Computed values

SrHOI (space group P6_3mc, No. 186)
functional: r2SCAN
lowest optical phonon at the zone centre (negative if imaginary): 29.60 cm⁻¹
mean electronic relative permittivity: 3.254
long-wavelength refractive index (mean over directions): 1.804
birefringence (extraordinary less ordinary index): -0.005

Pt5Au (space group P4/mmm)
functional: HSE06
lowest optical phonon at the zone centre (negative if imaginary): 52.49 cm⁻¹

BaIn2 (space group Imma, No. 74), +0.75% equibiaxial strain in (001)
functional: r2SCAN
lowest optical phonon at the zone centre (negative if imaginary): 60.19 cm⁻¹

AlW2Mo5 (space group I4/mmm, No. 139)
functional: PET-OMat-S (machine-learned potential)
lowest optical phonon at the zone centre (negative if imaginary): 131.1 cm⁻¹